Simulation summary

With r2SCAN on r2SCAN+rVV10 geometries, we obtain for 2H-phase WSe<sub>2</sub> (P63/mmc) with 2% V-for-W substitution (dopant concentration 3.2×10²⁰ cm⁻³) (bulk layered crystal, periodic array of neutral dopants, at the undoped r2SCAN+rVV10 lattice, no spin-orbit coupling) (remark: the same calculation in HSE06 missed its lab check) a calculated ΔE<sub>g</sub> on doping (host-like band edges) of -0.032 eV.

With HSE06 (partly with r2SCAN force constants) + T-matrix and Boltzmann transport, we obtain for Ba on Si's site in 3C-SiC (F-43m) (charge +2, 4 unpaired electrons, no free-carrier scattering) (remark: the same calculation in r2SCAN missed its lab check on dopants that give free carriers; the defect's scattering is probably a little low; leaves out scattering by the defect's spin or reorientation; may not be converged in the phonon mesh) a lattice contribution to the thermal conductivity at 300 K with 1 × 10¹⁷ defects per cm³ of 537 W m⁻¹ K⁻¹, a κ<sub>lat</sub>(300 K) at a defect concentration of 1×10¹⁸ cm⁻³ of 513 W m⁻¹ K⁻¹, a κ<sub>L</sub> at 300 K with 1 × 10¹⁹ defects/cm³ of 401 W m⁻¹ K⁻¹ and a lattice thermal conductivity (LTC) with 1 × 10^20 defects/cm^3 at T = 300 K of 174 W m⁻¹ K⁻¹.

With PBE0-D3(BJ)//ωB97X-D3(BJ), we obtain for F atom loss from gaseous WOF to form WO (remark: not checked against measurements; a ground state's spin is unsure) a bond strength (BDE, 0 K) of 5.98 eV.

With HSE06 ΔSCF on r2SCAN geometries, we obtain for Ge on Si's site next to interstitial H in beta-Si3N4 (P63/m) (charge -1, atom: Ge with 3 N at 1.96 to 2.03 Å, part of the defect) (remark: such values missed their lab check) a Ge 2p core-level binding energy shift relative to substitutional Ge on the Si site in charge state 0 of -2.09 eV.

With r2SCAN ΔSCF, we obtain for a defect pair of sulfur-site nitrogen and sulfur-site chlorine in 2H-tungsten disulfide (2H polytype, at the measured lattice, charge 0, atom: N with 3 W at 2.00 to 2.01 Å, part of the defect) (remark: such values missed their lab check) a N 1s core-level binding energy shift relative to substitutional N on the S site in charge state -1 of 0.71 eV, a N 1s initial-state CLS vs. N_S (q = -1) of 0.68 eV and a final-state contribution to the N 1s core-level shift relative to N on the S site in charge state -1 of 0.03 eV.

Calculations on dissociative ionization of gas-phase CF<sub>2</sub>ICF<sub>2</sub>I by electron impact to give CF<sub>2</sub>ICFI⁺ + F + 2e⁻ (parent molecule: tetrafluoro-1,2-diiodoethane) with r2SCAN-D4//ωB97X-D3(BJ) yield a 0 K thermochemical threshold energy of 12.71 eV.

Calculations on a slab model of the tetragonal ZrO<sub>2</sub> (100) surface (P42/nmc, free-standing, 7 cation layers) (indexed on a 3.6 × 3.6 × 5.2 Å cell, bare) with one-shot HSE06 on r2SCAN+rVV10 orbitals and geometries (remark: this method missed its lab check; the k-mesh can miss a band edge) yield a depth of the bulk valence band maximum below the average of the two surface vacuum levels of 6.85 eV.

Calculations on a C atom (bonded to 3 C and N) of intact adsorbed tBuNH2 on pristine p(2×2)-reconstructed Si(100) with buckled dimers (coverage 0.85 per nm²) with r2SCAN ΔSCF on r2SCAN+rVV10 geometries yield a binding energy E<sub>b</sub> of the carbon 1s level with respect to the vacuum level of the surface without adsorbates (calibrated to one measured line) of 292.03 eV.

With r2SCAN + Boltzmann transport with a constant mean free path, we obtain for AgBi6S9 (C2/m) (r2SCAN structure, axes b < a < c) (remark: this method missed its lab check; without dispersion, so weakly bound layers or chains may lie too far apart; so anisotropic that a polycrystal's value can lie far from the mean; numerically unsure, as it hardly conducts in one direction) an apparent carrier conc. n<sub>Hall</sub> at 295 K (from magnitude of avg. R<sub>H</sub>) of 0.0839 ×10²² cm⁻³.

Calculations on wurtzite Al0.75Sc0.25N with Y on 8.33% of the cation sites ((0001) film at -1% biaxial strain, one quasi-random Al32Sc12Y4N48 cell, lowest unconstrained path found for polarization reversal in 48 formula units) with r2SCAN (remark: not checked against measurements) yield a ΔE<sub>sw</sub> (switching barrier) of 63.0 meV per formula unit.

Calculations on the conversion of [WOF<sub>4</sub>(H<sub>2</sub>O)] to [WF<sub>5</sub>(OH)] in water with uptake of HF and release of H<sub>2</sub>O with r2SCAN-D4/SMD//B3LYP-D4 with no outer waters (remark: not checked against measurements, and ωB97M-V/SMD's mean absolute error on binding constants is 8.1 log units) yield a common logarithm of the reaction equilibrium constant at 25 °C of -6.7.

Calculations on the aqueous conversion of [TaO(C3H2O4)(OH)2(H2O)]⁻ (distorted octahedral, singlet, ligand bound by 2 carboxyl O) to [Ta(C3H2O4)(OH)4]⁻ (octahedral, singlet, ligand bound by 2 carboxyl O) (balanced by liquid water; ligand, in any protonation state: malonate) with ωB97M-V/SMD//B3LYP-D4 with no outer waters (remark: not checked against measurements) yield a ΔG° at 25 °C of -4.6 kJ/mol.